Crystal & Space group & Theory & Saturation magnetisation μ_0M_s [T] & Spin polarization at the Fermi level [%] \\
\hline
RaSr$_{3}$Pd$_{2}$O$_{4}$F$_{4}$ & P4mm & DFT (r2SCAN) & 0.009 & -59 \\